Simulation summary

Within PBEsol+D4, AlKSbH (R3m, #160) ((0001) biaxial strain, ε = +2%) is found to have a softest optical mode frequency at q = 0 (negative if unstable) of 85.19 1/cm, an ε_∞ (isotropic average) of 7.134, a directionally averaged long-wavelength refractive index of 2.671 and a n_e − n_o of -0.719.